Computed values

amorphous SiO2 with 4.1 OH per nm², reaction [C4H10O3P]* + Ru(chd)(CO)3 → [C4H10O3P]Ru(chd)(CO)2* + CO (Ru(chd)(CO)3 = tricarbonyl(1,3-cyclohexadiene)ruthenium) at a full inhibitor layer of butylphosphonic acid (bound by BuPO3H2 + OH* → PC4H10O3* + H2O; 3.4 per nm²), 1.45 nm² cell, gas at 10 Pa by transition-state theory on optB88-vdW//r2SCAN+rVV10 (remark: not checked against measurements; from a constrained structure, not a true saddle; one patch of a glass that a learned potential made; the slab has a lower form; with estimated vibrations) => log₁₀ of the net reaction rate per surface site (s⁻¹) at 150 °C, side reactions ignored -10.4, log₁₀ of the net reaction rate per surface site (s⁻¹) at 250 °C, side reactions ignored -8.5, log₁₀ of the net reaction rate per surface site (s⁻¹) at 350 °C, side reactions ignored -7.1